Calculated properties

With r²SCAN+rVV10, we obtain for monoclinic Mo3Se4Te4V (Pm, No. 6) (uniaxially strained by -4.5% along [010]) a DOS within ~0.4 eV of EF of 0.372 states/eV per atom, an elastic strain energy of 19.58 meV/atom and an applied uniaxial stress (σ > 0 for tension) of -5.938 GPa.
With DFT-PBEsol, we obtain for cubic Ni2S4Si (Fd-3m, No. 227) a DOS within ~0.4 eV of EF of 0.686 states/eV per atom.
Calculations on VSn3S4Te4 (C2) with DFT (r2SCAN) yield a DOS within ~0.4 eV of EF of 0.413 states/eV per atom, a spin polarisation near the Fermi level of 23.93 % and a largest on-site spin moment of 1.395 μ_B.
Calculations on BiSb3S3 (R-3m) (-1% biaxial strain in the (0001) plane) with DFT (r2SCAN) yield a DOS within ~0.4 eV of EF of 0.085 states/eV per atom.
With DFT (r2SCAN), we obtain for CsCl-type MnRh (120° spiral spin structure) a DOS within ~0.4 eV of EF of 0.763 states/eV per atom, a largest on-site spin moment of 3.881 μ_B and an energy relative to the ferromagnetically initialized state of 36.48 meV per Mn atom. In experiments on MnRh (tetragonal CuAu (L1_0) type, P4/mmm), the ordered moment is 2.3 μB (for Mn, 77 K, neutron diffraction).
With DFT-PBEsol, we obtain for monoclinic AgCu21Ir2 (P2/m, No. 10) a DOS within ~0.4 eV of EF of 0.455 states/eV per atom.
With DFT-PBEsol, we obtain for trigonal Ir2MoTi3 (P-3m1, No. 164) a DOS within ~0.4 eV of EF of 0.355 states/eV per atom.
Calculations on In4B2P5Sb (P3m1) with DFT (r2SCAN) (remark: doubtful) yield a DOS within ~0.4 eV of EF of 0.105 states/eV per atom.
With DFT (r2SCAN), we obtain for tetragonal AuCu6Pd2Pt3 (I4mm, No. 107) (+3% (100) biaxial strain) (remark: doubtful: the average over energy may be far from the value at the Fermi level itself, and can even change the other way) a DOS within ~0.4 eV of EF of 0.716 states/eV per atom.
With DFT-PBEsol, we obtain for hexagonal Ge3V5 (P6_3/mcm, No. 193) (uniaxial [1-100] strain of +2%, laterally clamped) a DOS within ~0.4 eV of EF of 0.989 states/eV per atom, a spin polarisation near the Fermi level of 2.78 %, a largest on-site spin moment of 0.487 μ_B, an elastic strain energy of 3.992 meV/atom and an applied uniaxial stress (σ > 0 for tension) of 5.182 GPa.
With DFT-PBEsol, we obtain for monoclinic Co5Fe2Ni5 (C2/m, No. 12) a DOS within ~0.4 eV of EF of 1.057 states/eV per atom, a spin polarisation near the Fermi level of -55.79 %, a polycrystalline shear modulus in the Voigt-Reuss-Hill approximation of 107.2 GPa, a Hill Young's modulus EH of 278.1 GPa, a largest on-site spin moment of 2.651 μ_B and an isotropic Poisson ratio (VRH) of 0.297.
Calculations on orthorhombic ordered NiGe1.5Si0.5 (Aem2, No. 39) with MS-B86bl yield a DOS within ~0.4 eV of EF of 0.348 states/eV per atom.
Calculations on orthorhombic GeHfRh (Pnma, No. 62) with vdW-DF2 yield a DOS within ~0.4 eV of EF of 0.627 states/eV per atom.
With DFT (r2SCAN), we obtain for orthorhombic GeMn2Pd4Si (Amm2, No. 38) (ferromagnetic (110) planes stacked antiferromagnetically) a DOS within ~0.4 eV of EF of 0.364 states/eV per atom and a largest on-site spin moment of 4.082 μ_B.
Calculations on trigonal C4MoSiTi2 (P3m1, No. 156) (-3% (0001) biaxial strain) with DFT (r2SCAN) yield a DOS within ~0.4 eV of EF of 0.339 states/eV per atom, an elastic strain energy of 24.68 meV/atom and a mean in-plane stress (negative in compression) of -11.07 GPa.
With DFT (r2SCAN), we obtain for rhombohedral TaTi3V6W2 (R-3m, No. 166) (R-3m site ordering, fraction of unlike pairs = 38%) a DOS within ~0.4 eV of EF of 1.508 states/eV per atom and an E − E(R3m ordering) of -0.858 meV/atom.